Computed values

TiN(100) (clean surface), surface Ti atom (bonded to 5 N, and to Cl of the adsorbate; 0.1 Å below the adsorbate-free surface's top heavy atom; one of 2 alike) beside intact adsorbed SiMe2Cl2, coverage 0.86 per nm² / r²SCAN ΔSCF on r²SCAN+rVV10 geometries (remark: its lab check passed, but had no case like this; partly dissociated, with a bond stretched by over 18%; its calibration, in a metal, may not carry over; at best metastable, as a reacted form is lower) / binding energy of the Ti 2p3/2 photoemission line (zero at the Fermi level, calibrated using one measured line) 454.81 eV
bare anatase TiO2(101), surface Ti atom (bonded to 5 O, and to N of the adsorbate; 0.8 Å below the adsorbate-free surface's top heavy atom) beside intact adsorbed aniline, coverage 0.86 per nm² / PBEsol ΔSCF on r²SCAN+rVV10 geometries (remark: its calibration, in a metal, may not carry over; less sure, as electrons probably drifted into a level that the hole pulls down; less sure for a transition metal in a compound) / Ti 2p3/2 core-level binding energy (CLBE, from the surface's pre-adsorption vacuum level, aligned to one measured peak) 462.85 eV
bare C54-TiSi2(001), surface Ti atom (bonded to 8 Si, and to Cl and Mo of the adsorbate; level with the adsorbate-free surface's top heavy atom; one of 2 alike) beside reacted MoCl5 (split into Cl3Mo (on Si and Ti) and 2 × Cl (on Ti)), coverage 0.64 per nm² / r²SCAN ΔSCF on r²SCAN+rVV10 geometries (remark: its lab check passed, but had no case like this; the thin slab distorts; the surface is metastable, as it has a lower form; may be in another magnetic state; its calibration, in a metal, may not carry over; other products may be lower; may include a change of magnetic state) / binding energy of the Ti 2p3/2 photoemission line (zero at the Fermi level, calibrated using one measured line) 453.58 eV